Calculated properties

crystal & symmetry & system & functional & remark & result \\
\hline
D0a Ni$_{3}$Mo & - & - & PBEsol & - & density of states within about 0.2 eV of the Fermi level 0.785 states/eV per atom; shear modulus (Hill average) 101.9 GPa; Young's modulus (Hill average) 270.3 GPa; Poisson's ratio (Hill average) 0.327; longitudinal speed of sound in a polycrystal 6.328 km/s; transverse speed of sound in a polycrystal 3.211 km/s \\
hexagonal SiHBr$_{3}$ & P6$_{3}$ & - & revM06 & - & computed band gap 7.65 eV \\
cubic AlPtCoMn & F-43m & -1% biaxial strain in the (110) plane & PBEsol & - & density of states within about 0.2 eV of the Fermi level 0.242 states/eV per atom; mean Fermi velocity 6.739 10⁵ m/s; spin polarisation near the Fermi level 76.56 %; largest spin moment on one atom 3.347 μB; magnetocrystalline anisotropy (positive for an easy axis) 0.056 meV/atom; magnetocrystalline anisotropy per volume (positive for an easy axis) 0.704 MJ/m³ \\
chrysene (C$_{18}$H$_{12}$) & - & at 2 GPa & rVV10 & - & electron effective mass 1.05 electron masses \\
tetragonal Ir$_{2}$NpSi$_{2}$ & P4/nmm & +0.75% uniaxial strain along [001] & PBEsol & not the ground state & lowest optical phonon at the zone centre (negative if imaginary) 59.44 cm⁻¹ \\
monoclinic PdCoZr$_{4}$P$_{2}$ & Pm & - & PBEsol & - & density of states within about 0.2 eV of the Fermi level 0.705 states/eV per atom \\
tetragonal HfSi$_{5}$N$_{8}$ & I-4 & +3% biaxial strain in the (001) plane & PET-OMat-S (machine-learned potential) & - & energy relative to the unstrained cell 16.85 meV/atom; mean in-plane stress, positive in tension 8.379 GPa \\
trigonal MnLaSbO$_{6}$ & P312 & -2% biaxial strain in the (0001) plane & r²SCAN+rVV10 & - & computed band gap 2.70 eV \\
CrAsSe & Pca21 & spins 90° spiral & PBEsol & - & magnetic moment 0.00 μB per atom \\
Na2InGaSe4 & Amm2 & - & r2SCAN & - & volume 28.5 Å³ per atom \\
rhombohedral CaPb$_{2}$B$_{6}$O$_{12}$ & R-3 & - & r²SCAN+rVV10 & - & lattice constant a 7.055 Å; lattice constant c 16.98 Å; density 4.842 g/cm³; mean distance to the nearest neighbour 1.511 Å; shortest distance from B to its first shell of neighbours 1.331 Å; longest distance from B to its first shell of neighbours 1.400 Å \\
monoclinic CH$_{3}$F & P2$_{1}$/c & - & LDA & - & electron effective mass 1.05 electron masses \\
Cd3GeS3Te & Amm2 & - & revTPSS & - & computed smallest direct gap 1.481 eV \\
monoclinic MoVTi$_{2}$C$_{4}$ & C2/m & - & r²SCAN+D3(BJ) & - & volume 9.7 Å³ per atom \\
In6GaAs6Sb & R3m & +3.6% biaxial strain in the (0001) plane, other dimensions held & PET-OMat-S (machine-learned potential) & - & energy relative to the unstrained cell 24.64 meV/atom; mean in-plane stress, positive in tension 3.376 GPa \\
ScGeNO2 & Imma & - & PBEsol0 & - & onset of strong absorption (10 per μm) 4.658 eV; reflectance at 589 nm 16.00 %; refractive index at 589 nm 2.333; extinction coefficient at 589 nm 0.000; refractive index at 193 nm 2.934; extinction coefficient at 193 nm 1.120 \\
FeCoAl & P3m1 & - & PBEsol & - & density of states within about 0.2 eV of the Fermi level 0.636 states/eV per atom; spin polarisation near the Fermi level 4.17 %; largest spin moment on one atom 2.470 μB; magnetocrystalline anisotropy (positive for an easy axis) 0.030 meV/atom; magnetocrystalline anisotropy per volume (positive for an easy axis) 0.433 MJ/m³; orbital moment of the most magnetic element 0.021 μB \\
trigonal TiP$_{2}$O$_{6}$F$_{2}$ & P-3 & at 0.5 GPa & HSE06+BSE & - & binding energy of the lowest direct exciton 1.394 eV; energy of the lowest bright exciton 3.593 eV; refractive index at 589 nm with excitons 1.921 \\
tetragonal SnSrO$_{2}$Br$_{2}$ & P4mm & - & r²SCAN+rVV10 & - & density 5.375 g/cm³; mean distance to the nearest neighbour 2.510 Å; lattice constant a 3.841 Å; lattice constant c 8.336 Å; mean distance from the Sr site to its 4 nearest neighbours 2.518 Å \\
trigonal Cd$_{2}$PbSeTe$_{2}$ & P3m1 & - & LC-ωPBE & - & computed smallest direct gap 5.492 eV \\
LaZrPd6 & P4/mmm & -0.75% uniaxial strain along [100] & MACE-MPA-0 (machine-learned potential) & - & volume 17.7 Å³ per atom \\
Cs2RbTaOF5 & I4mm & - & PET-OMat-S (machine-learned potential) & - & volume 22.0 Å³ per atom \\
trigonal Ni$_{2}$Mo$_{3}$Nb$_{4}$ & P-3m1 & -0.75% uniaxial strain along [1-100] & HSE06 & - & volume 15.5 Å³ per atom \\
orthorhombic Ga$_{2}$IrLa & Cmcm & - & PBEsol & without LO-TO splitting & highest zone-center phonon 229 cm⁻¹ \\
CaTa2Sb2O11 & Cm & - & PBEsol & - & volume 15.0 Å³ per atom \\
AlNF & C2/m & on the lattice of InNF & LDA & - & hole mass (harmonic mean over directions) 0.512 m_e \\
monoclinic Tl$_{2}$Te$_{5}$ & C2/m & - & BLYP & - & density of states within about 0.2 eV of the Fermi level 0.366 states/eV per atom \\
tetragonal Al$_{5}$CoRu$_{5}$Nb & I-4m2 & at 12 GPa & r2SCAN & - & volume 12.8 Å³ per atom \\
orthorhombic InPt$_{6}$Pd$_{2}$ & Imm2 & +1.5% biaxial strain in the (100) plane & r2SCAN & - & longest distance from In to its first shell of neighbours 2.884 Å; strain normal to the (100) plane -2.195 % \\
hexagonal BaHTeI & P6$_{3}$mc & - & PBEsol & - & electron effective mass 0.66 electron masses \\
tetragonal SnMgLi$_{2}$Se$_{4}$ & I-4 & - & HSE06 & - & volume 25.8 Å³ per atom \\
cubic Ag$_{7}$YO$_{12}$ & Im-3 & - & r2SCAN & - & computed band gap 0.00 eV \\